compound, case, theory, remark, result
VTe2/single-layer MoSSe (Se side down) junction, -, r2SCAN+rVV10 with HSE06 band edges, "this method failed a lab check: a barrier's change between two contacts, against spectra", electron barrier 1.196 eV; hole barrier 0.751 eV
Ca on top of AlGaAs2(001), -, r2SCAN with HSE06 band edges, this method failed a lab check: a barrier's change between two contacts on one III–V crystal; this method failed a lab check: a barrier's change between two nitrides or other such compounds on Si or Ge, electron barrier 0.15 eV; hole barrier 1.58 eV
cubic NiSi2(111)/monoclinic NdPO4(010), -, r2SCAN+rVV10 with HSE06 band edges, this method failed a lab check: a barrier's change between two metals on one substrate; 4f levels left out, electron barrier 3.03 eV; hole barrier 4.49 eV
C49-TiSi2(131)/Si(111) interface with Ge substituted for Si, sheet concentration of 1.3×10¹⁴ atoms/cm², HSE06, an idealized interface; the same calculation in r2SCAN failed its lab check, electron barrier 0.88 eV; hole barrier 0.27 eV
La3Sn7 on α-Ga2O3(0001), -, r2SCAN with HSE06 band edges, this method failed its lab check, electron barrier 0.08 eV; hole barrier 4.55 eV
P6/mmm VB2(10-12) on P-3m1 Hf2N2S(0001), -, r2SCAN+rVV10 with HSE06 band edges, this method failed a lab check: a barrier's change between two metals on one substrate, electron barrier 0.43 eV; hole barrier 1.32 eV
Cd(0001)/C(111) (diamond structure) interface, -, r2SCAN+rVV10 with HSE06 band edges, -, electron barrier 3.86 eV
YGa on top of ZnTe(001), -, r2SCAN with HSE06 band edges, this method failed its lab check, electron barrier 1.12 eV; hole barrier 0.84 eV
"Ni3Si on Si(001), with segregated Y", -, r2SCAN with HSE06 band edges, this method failed its lab check, electron barrier 0.25 eV; hole barrier 0.87 eV
tetragonal NbP(103)/monoclinic Al2O3(100), -, r2SCAN+rVV10 with HSE06 band edges, this method failed a lab check: a barrier's change between two metals on one substrate, electron barrier 3.37 eV; hole barrier 3.27 eV
Mg2Cu on top of c-BN(001), -, r2SCAN with HSE06 band edges, this method failed its lab check, electron barrier 2.50 eV; hole barrier 3.28 eV
Gd on top of AlN(10-10), -, r2SCAN with HSE06 band edges, this method failed its lab check; 4f levels left out, electron barrier 2.15 eV; hole barrier 3.45 eV